When AlB3P4 (space group Cm) (+1.6% biaxial strain in the (010) plane) is calculated with SCAN, the calculated minimum direct band gap is 1.015 eV.